{"formula": "In5S7", "sg": "C2/m", "xc": "MS-B86bl", "near-Fermi-level density of states (DOS, window half-width ≈ 0.4 eV) [states/eV per atom]": 0.157}
{"formula": "HfPdAs(10-10) surface", "sg": "P-62m", "case": "film 5.7 angstroms in thickness", "xc": "r²SCAN", "⟨dNN⟩ [Å]": 2.606, "film thickness (nucleus to nucleus) [Å]": 4.174, "minimum nearest-neighbour distance [Å]": 2.587}
{"formula": "ordered InTe0.5Se0.5", "sg": "P63mc", "case": "freestanding sheet, N = 2 layers", "xc": "r²SCAN+D3(BJ)", "CBM effective mass [m_0]": 0.17}
{"formula": "chalcopyrite zinc silicon arsenide", "sg": "I-42d", "case": "zinc-site tungsten, on 1 of 10 sublattice sites", "xc": "HSE06", "theoretical max. energy gap near EF [eV]": 1.139, "theoretical HOMO-LUMO gap [eV]": 1.139, "experiment": "undoped ZnSiAs2 (I-42d): band gap = 1.75 eV"}
{"formula": "CaPt6B2(10-11) surface", "sg": "P6/mmm", "case": "film 10.8 angstroms in thickness", "xc": "r²SCAN", "⟨dNN⟩ [Å]": 2.221, "film thickness (nucleus to nucleus) [Å]": 9.024, "minimum nearest-neighbour distance [Å]": 2.085}
{"formula": "CoNiCu2(11-20) surface", "sg": "R-3m", "case": "film 6.2 angstroms in thickness", "xc": "HSE06", "remark": "doubtful: the cells may be in different spin or electronic states, so their differences needn't come from the stated change", "net magnetization [μ_B/atom]": 0.7}
{"formula": "SnAu", "case": "(110)-oriented slab, around 15 angstroms thick, outermost tin swapped out for bismuth", "xc": "PBEsol", "WF [eV]": 4.2}
{"formula": "Nb3W4Mo(110) surface", "sg": "P4mm", "case": "film 4.5 angstroms in thickness", "xc": "r²SCAN", "theoretical band gap [eV]": 0.0}
{"formula": "barium magnesium fluoride (BaMgF4)", "sg": "Cmcm", "case": "magnesium-site gold, on 1 of 4 sublattice sites", "xc": "PBEsol+D3(BJ)", "total magnetization of the cell [Bohr magnetons]": 1, "largest local magnetic moment (spin contribution) [Bohr magnetons]": 0.612}
{"formula": "ThCr2Si2-type BaRh2As2(101) surface", "case": "film 11.5 angstroms in thickness", "xc": "r²SCAN", "⟨dNN⟩ [Å]": 2.580, "film thickness (nucleus to nucleus) [Å]": 10.58, "minimum nearest-neighbour distance [Å]": 2.349}
{"formula": "Ta4Ga2N(100) surface", "sg": "Pbam", "case": "film 10.8 angstroms in thickness", "xc": "rev-vdW-DF2", "remark": "doubtful: it includes the strain energy of another functional's geometry", "surface energy per unit area [J/m2]": 2.9}
{"formula": "cubic Laves phase CaRh2", "case": "neutral nitrogen interstitial, supercell of 24 atoms, under calcium-rich conditions", "xc": "PBEsol", "formation energy [eV]": -0.1}
{"formula": "SrAg2GaS4", "sg": "I-42m", "case": "(100) surface, 13.5 Å film", "xc": "r²SCAN", "remark": "doubtful: the cells may differ in a second way, such as a distortion that only some of them made, so their differences needn't come from the stated change", "near-Fermi-level density of states (DOS, window half-width ≈ 0.2 eV) [states/eV per atom]": 0.401}
{"formula": "HfAuCuIn", "sg": "F-43m", "case": "(110) surface, 4.6 Å film", "xc": "HSE06", "remark": "doubtful: it includes the strain energy of another functional's geometry", "surface energy per unit area [J/m2]": 1.2}
{"formula": "NaSrLaBr6", "sg": "P3", "case": "neutral lanthanum interstitial, supercell of 27 atoms", "xc": "HSE06", "theoretical max. energy gap near EF [eV]": 3.872, "theoretical HOMO-LUMO gap [eV]": 0.311, "total magnetization of the cell [Bohr magnetons]": 3, "largest local magnetic moment (spin contribution) [Bohr magnetons]": 0.743}
{"formula": "ordered InP0.25As0.5Sb0.25", "sg": "P1", "case": "neutral copper interstitial, 32-atom supercell, elemental reference states", "xc": "LDA", "remark": "doubtful: it includes the strain energy of another functional's geometry", "formation energy [eV]": 1.3}
{"formula": "Y2O", "sg": "Fddd", "xc": "PBEsol", "near-Fermi-level density of states (DOS, window half-width ≈ 0.4 eV) [states/eV per atom]": 0.688}
{"formula": "Ti6CuTe2", "case": "(10-10)-oriented slab, approximately 12 Å thick, indexed in the unit cell of the ordered structure", "xc": "PBEsol", "lattice parameter a [Å]": 3.569, "unit-cell parameter b [Å]": 7.062, "⟨dNN⟩ [Å]": 2.611, "thickness excluding van der Waals radii [Å]": 10.44}
{"formula": "Rb2KAg3C6", "sg": "C2/m", "xc": "MACE-MPA-0 (machine-learned potential)", "Hill shear modulus [GPa]": 16.17, "Hill-averaged Young's modulus [GPa]": 41.91, "frequency of the highest optical mode at Γ in the computed cell [cm⁻¹]": 1919, "energy relative to the composition-weighted average of KAgC2 and RbAgC2 in their P4/mmm forms [meV per atom]": 1.739, "polycrystalline Poisson's ratio ν (Hill average)": 0.296, "isotropic aggregate VP [km s⁻¹]": 4.194}
{"formula": "MnFe3Pt4Ni5", "sg": "Cm", "xc": "PET-OMat-S (machine-learned potential)", "Hill shear modulus [GPa]": 73.39, "Hill-averaged Young's modulus [GPa]": 194.0, "frequency of the highest optical mode at Γ in the computed cell [cm⁻¹]": 263.3, "energy relative to the composition-weighted average of Fe4Pt4Ni5 and Mn4Pt4Ni5 in their I4/m forms [meV per atom]": -1.339, "polycrystalline Poisson's ratio ν (Hill average)": 0.322, "isotropic aggregate VP [km s⁻¹]": 4.672}
{"formula": "ordered In0.5Ga0.1Al0.4P0.6Sb0.4", "sg": "Cm", "xc": "r²SCAN", "average distance from In to its 4 nearest neighbors [Å]": 2.632, "average distance from Ga to its 4 nearest neighbors [Å]": 2.521}
{"formula": "BeY3CrS7", "sg": "P63", "case": "neutral sulfur interstitial, supercell of 24 atoms", "xc": "r²SCAN", "remark": "not the ground state", "total magnetization of the cell [Bohr magnetons]": 6, "largest local magnetic moment (spin contribution) [Bohr magnetons]": 2.815}
{"formula": "Pd5Si", "sg": "Cmcm", "case": "neutral missing palladium atom (next to 12 Pd), supercell of 36 atoms", "xc": "r²SCAN", "mean outward displacement of first-shell atoms from the defect site [Å]": -0.030, "max. displacement of host atoms [Å]": 0.144}
{"formula": "Zr3FeCu(100) surface", "sg": "C2/m", "case": "film 15.7 angstroms in thickness", "xc": "PBEsol", "WF [eV]": 3.0}